Simulation summary

crystal  space group  case  method  remark  result
lithium fluoride  Fm3̄m  in tension along [111], other stresses relaxed  DFT-r2SCAN  past the first instability in r2SCAN  Li-F bond length (most elongated bond of this type) under a tensile strain of 32.5% 2.242 Å; Li-F bond length (most elongated bond of this type) under a tensile strain of 35% 2.266 Å; Li-F bond length (most elongated bond of this type) under a tensile strain of 37.5% 2.291 Å; Li-F bond length (most elongated bond of this type) under a tensile strain of 40% 2.317 Å; Li-F bond length (most elongated bond of this type) under a tensile strain of 42.5% 2.343 Å; Li-F bond length (most elongated bond of this type) under a tensile strain of 45% 2.371 Å
single adatom of Co on Ta(110) with one quarter of its top-layer sites taken by Cu  -  -  transition-state theory on r2SCAN+rVV10  not checked against measurements; the adatom is metastable, as it's lower once it enters or rearranges the surface; functionals disagree on its spin; the added element's arrangement is assumed  adatom hop rate per path along the easy diffusion direction at 25 °C 0.071 s⁻¹; adatom hop rate per path along the easy diffusion direction at 100 °C 43 s⁻¹; adatom hop rate per path along the easy diffusion direction at 250 °C 65000 s⁻¹; adatom hop rate per path along the easy diffusion direction at 400 °C 3.7e+06 s⁻¹
metathesis reaction ZrF₄ + SiCl₄ → ZrClF₃ + SiCl₃F in the gas phase  -  -  CCSD(T)//ωB97X-D3(BJ)  not checked against measurements; part of the path wasn't followed, so the barrier may be higher; its basis overbinds saddles with such heavy atoms, so the barrier is probably too low  singlet TS enthalpy at 298 K with respect to the isolated reactants 45.2 kJ/mol
bare β-Ga2O3(010)  -  ordered monolayer of the sulfonic acid C10H5F17O3S (R-SO3H → RSO3* + H*, R = 1H,1H,2H,2H-perfluorodecyl, H* on a surface anion)  r2SCAN+rVV10 on rev-vdW-DF2 geometries  this kind of calculation missed its lab check  coverage Γ with the lowest energy per adsorbed molecule (1.46 or 2.91) 1.46 molecules/nm²
elemental silicon-I  -  nearest-neighbor S_Si–Zn_Si pair, net spin 1 μB at charge +1 and 0 μB at charge 0  HISS  such values missed their lab check  relaxation energy in charge state +1, from the equilibrium geometry of charge state 0 0.16 eV; Huang–Rhys factor in charge state +1, starting from the geometry of charge state 0 6.2; effective phonon frequency ħΩ for charge state +1 in the +1/0 configuration coordinate diagram 25 meV; relaxation energy in charge state 0, from the equilibrium geometry of charge state +1 0.20 eV; Huang–Rhys factor in charge state 0, starting from the geometry of charge state +1 6.7; effective phonon frequency ħΩ for charge state 0 in the +1/0 configuration coordinate diagram 30 meV
a-Ga-Zn-O (cation ratio Ga:Zn = 2:1)  -  O atom (bonded to 2 Ga and 1 Zn; 3.67 Å from the defect) at an O vacancy with two H 3.4 and 5.8 Å away (charge +2; as one H on metal and a hydroxyl; the missing O was bonded to 2 Ga and 1 Zn; the metals nearest to the vacant site are Ga at 1.7 Å, Ga at 2.0 Å, Zn at 2.2 Å, Ga at 3.3 Å and Zn at 3.4 Å)  HSE06 on r2SCAN geometries  such values missed their lab check; a learned potential made the glass; includes a lasting rearrangement of the glass  oxygen-17 quadrupolar coupling C_Q 5.72 MHz
wurtzite aluminium nitride  P6₃mc  nearest-neighbor Ga_Al–Li_Al pair, charge 0, spin 1, about Cs symmetry, nucleus: N with 2 Al at 1.89 Å, 1 Ga at 1.93 Å and 1 Li at 2.27 Å, 3.46 Å from the atom with the most spin  DFT-HSE06  -  ¹⁴N isotropic hyperfine coupling constant 11.3 MHz; ¹⁴N dipolar HFCC A_dip (A∥ = A_iso + 2A_dip) 17.0 MHz; C_Q(¹⁴N) 4.99 MHz; asymmetry parameter η 0.29; net spin within the atom's Voronoi cell 0.729 electrons; N_s↑ − N_s↓ in the atom's PAW sphere 0.017 electrons
amorphous In-Zn oxide (In:Zn = 1:1)  -  O atom (bonded to 1 In and 3 Zn at 1.93 to 2.29 Å), defect-free, quenched sample 5  DFT-r2SCAN  such values missed their lab check; a learned potential made the glass  oxygen-17 quadrupolar coupling C_Q -2.66 MHz; electric field gradient asymmetry parameter 0.26
the aqueous cleavage of the Si-O bond of Si(OH)F2-OSiH3 (a cluster model of SiO2) by HF  -  4 further explicit waters, etchant at 1 mol/L, associative path  LC-ωPBE-D3(BJ)/SMD//B3LYP-D4  this method missed its lab check  G(reactant complex) − G(separated reactants) at 25 °C 18.9 kJ/mol; ΔG‡(TS1) vs. separated reactants (Si–F formation + H transfer, 25 °C) 42.7 kJ/mol; free energy ΔG of the reaction intermediate referenced to infinitely separated reactants (adduct, 25 °C) 7.8 kJ/mol; Gibbs energy of the Si–O cleavage/H-transfer transition state TS2 at 25 °C relative to the reactants at infinite separation 41.5 kJ/mol; G(product complex) − G(separated reactants) at 25 °C 21.1 kJ/mol
fluorinated α-phase Al₂O₃(0001) with 10.2 F per square nanometre  -  reaction Al* + 3 F* + CF3COOH(g) → Al vacancy + AlF2(CF3COO)(g) + HF(g) at a top Al atom (originally bonded to 3 F and 3 O), in a rebuilt form of the surface, 1.37 nm² cell  r2SCAN+rVV10  this method missed its lab check on which materials etch; the surface has many rebuilt forms, and lower ones may exist  overall reaction energy per atom removed 4.56 eV
single C atom inserted into amorphous W₃₆Si₁₄N₅₀  -  in one cell, at the most stable site, with nearby atoms Si 1.88, W 2.07, W 2.16, W 2.16, W 2.26 Å away, without zero-point energy  DFT-r2SCAN  not checked against measurements; a cell of the glass isn't fully settled; a most stable site has a host atom moved to another place, and a lower one may have been missed; a learned potential made the glass  lowest-energy-site solution energy per atom vs. diamond -0.35 eV
aqueous Si-B bond cleavage of SiF₃-BH₃⁻ (boron-doped silicon cluster model) by OH⁻  -  3 further explicit waters, etchant at 1 mol/L, associative path  LC-ωPBE-D3(BJ)/SMD//B3LYP-D4  this method missed its lab check; continuum solvation is poor at so high a charge  ΔG‡ at 25 °C (maximum rise in G from the reactants or any prior minimum) 113.4 kJ/mol; log10 of the Eyring rate constant per bond (s⁻¹) at 25 °C and 1 M etchant -7.1
regular aluminum–oxygen bond near the interface of amorphous Al₂O₃ on SnO(001)  -  0.4 Å into the amorphous Al2O3 from interface 1, total charge 0, reaction: Al-O + HF → Al-F + H-O  r2SCAN+rVV10 + transition-state theory with a kT/h prefactor  one path at one site in one model; the bonds that change differ from those named; an end point may not be fully relaxed; may include a change elsewhere in the stack; more than one step, with one saddle converged; HSE06 and r2SCAN have different tops; not checked against measurements  log10(k_reverse [s⁻¹]) at 125 °C, incl. ZPE -4.1; log10(k_reverse [s⁻¹]) at 400 °C, incl. ZPE 3.1
the reaction H2O* → OH* + H* on Ir(211) precovered with 1.8 CH2CHCH2 per nm²  -  1.09 nm² cell  harmonic transition-state theory on optB88-vdW//rev-vdW-DF2  the same calculation in rev-vdW-DF2 missed its lab check on clean surfaces' barriers; any barrier to entering the layer is left out  log10 of the reactive sticking coefficient at 300 °C, neglecting site blocking by the layer -1.3
ruthenium (0001) bearing a complete H adlayer in the fcc positions  -  Si atom (in C8H23N2Si; bonded to 2 H and 2 N, and to 2 Ru of the surface) of reacted SiH2(NEt2)2 (turned into C8H23N2Si (with H from the slab, on Ru)), coverage 0.63 per nm²  r2SCAN ΔSCF on r2SCAN+rVV10 geometries  its lab check passed, but had no case like this; other products may be lower  Si 2p3/2 BE (vs. E_F, one-point calibration to experiment) 101.12 eV
a-Ga-Zn-O (cation ratio Ga:Zn = 1:5)  -  Zn atom (bonded to 4 O; 2.33 Å from the defect) at interstitial H (charge -1; as a hydroxyl; nearest metals Zn at 2.3 Å, Zn at 2.4 Å, Zn at 2.5 Å, Ga at 2.5 Å and Zn at 2.7 Å)  DFT-r2SCAN  such values missed their lab check; a learned potential made the glass; metals trap two of the electrons, and in HSE06 such forms are almost never as stable as charge +1; includes a lasting rearrangement of the glass  ⁶⁷Zn NQCC (C_Q) 15.4 MHz; electric field gradient asymmetry parameter 0.47